At the transition-state theory with Eckart tunneling on PW6B95-D3(BJ)//ωB97X-D3(BJ) level, the gas-phase abstraction Ru(acac)3 + OH → Ru(CH3C(O)CHC(CH2)O)(acac)2 + H2O (acac: acetylacetonate) (remark: not checked against measurements; overstated, as the saddle lies below the reactants) shows a log₁₀ of the second-order rate constant (cm³ molecule⁻¹ s⁻¹) in the infinite-pressure limit at 100 °C of -11.5, a log₁₀ of the second-order rate constant (cm³ molecule⁻¹ s⁻¹) in the infinite-pressure limit at 200 °C of -11.9, a log₁₀ of the second-order rate constant (cm³ molecule⁻¹ s⁻¹) in the infinite-pressure limit at 300 °C of -12.1 and a log₁₀ of the second-order rate constant (cm³ molecule⁻¹ s⁻¹) in the infinite-pressure limit at 400 °C of -12.3.
According to rev-vdW-DF2, the surface reaction HCHO_ads → HCO_ads + H_ads on Ru(0001) with 11.8 × 10¹⁴ cm⁻² of preadsorbed O (slab area 1.02 × 10⁻¹⁴ cm² per cell) (remark: this method missed its lab check on clean surfaces' barriers; the barrier may be too high, as the path starts above the reactants' lowest state) has an energy barrier for the surface reaction from the adsorbed initial state of 0.64 eV, a reverse activation energy relative to the separately adsorbed products of 0.69 eV and an E$_{TS}$(covered) − E$_{TS}$(clean), both relative to the gas phase of 1.40 eV.
According to DFT-r2SCAN, the 12 non-hydroxyl O atoms (those within 4 Å of the defect) at interstitial H (charge +1; as a hydroxyl; nearest metals Zn at 2.5 Å, Ga at 2.5 Å, Zn at 2.5 Å, Zn at 2.6 Å and Ga at 2.8 Å) in a-GaZnO (Ga:Zn = 1:1) (remark: not checked against measurements; a learned potential made the glass; includes a lasting rearrangement of the glass; without the cell's charged background, about 0.2 eV higher per unit of positive charge) has a mean O 1s binding energy shift in the initial-state approximation, relative to the same atoms without the defect of 0.14 eV.
According to DFT-HSE06, an Ir interstitial in wurtzite gallium nitride (P6$_3$mc) (charge 0, spin 1/2, about Cs symmetry, nucleus: Ga with 4 N at 1.95 to 1.99 Å and 1 Ir at 2.58 Å, 2.58 Å from the atom with the most spin, mean of 2 alike) has a ⁶⁹Ga quadrupolar coupling constant C$_Q$ of 12.3 MHz, an electric field gradient asymmetry parameter of 0.53, a Voronoi spin population of the atom of -0.001 electrons, a local s-channel spin population (PAW-sphere projection) of -0.001 electrons and an atomic p spin population ρ$_p$ (PAW sphere) of -0.001 electrons.
At the r²SCAN molecular dynamics level, a struck Si lattice atom in SiO$_2$ (silica) (alpha-quartz phase, 4 bonds to oxygen, simulation cell of 180 atoms at 0 K, initial velocity roughly 3° from [0001] and 42° from head-on to a bonded neighbour, O atom 4.3 Å forward along that line and 0.9 Å off it, one run with recoil energy 46.9 eV) shows an excess potential energy over the defect-free crystal at t = 414.99 fs of 23.67 eV.
At the RPBE on r²SCAN+rVV10 geometries level, (001)-oriented polar orthorhombic Hf$_{0.5}$Zr$_{0.5}$O$_2$ (space group Pca2_1) between short-circuited (110)-oriented tungsten electrodes (8 cation planes thick, ordered alloy, bcc W strained to fit the film, abrupt single-domain model, polarization counted from cubic fluorite, with Mo in place of all the outermost cations and 1 O added for each outermost cation at its top interface, polarized away from the top interface) (remark: the same calculation in HSE06 missed its lab check; sensitive to spin) shows a Φ$_n$ (P pointing away from the interface) of 1.99 eV, an electron Schottky barrier height with polarization pointing toward the interface of 1.83 eV, a hole Schottky barrier height with polarization pointing away from the interface of 2.19 eV and a hole Schottky barrier height with polarization pointing toward the interface of 2.35 eV.
At the r²SCAN+rVV10//rev-vdW-DF2 level, the reaction Al(N(CH3)2)2* → Al(N(CH3)2)* + N(CH3)2* on Al-terminated D023-ZrAl3(110) (remark: this method puts whole depositions too far uphill) shows a surface reaction energy ΔE, each adsorbate in its own cell of -0.01 eV.
According to transition-state theory with Eckart tunneling on ωB97M-V//ωB97X-D3(BJ), the gas-phase protolysis Pt(CH3)2Cp(OH) + H2O → Pt(CH3)Cp(OH)2 + CH4 (remark: this method missed its lab check on rates; part of the path wasn't followed, so the barrier may be higher) has a log10 P$_{rxn}$ (per collision, T = 100 °C, high-pressure limit) of -29.2, a log10 P$_{rxn}$ (per collision, T = 200 °C, high-pressure limit) of -24.1, a log10 P$_{rxn}$ (per collision, T = 300 °C, high-pressure limit) of -20.7 and a log10 P$_{rxn}$ (per collision, T = 400 °C, high-pressure limit) of -18.3.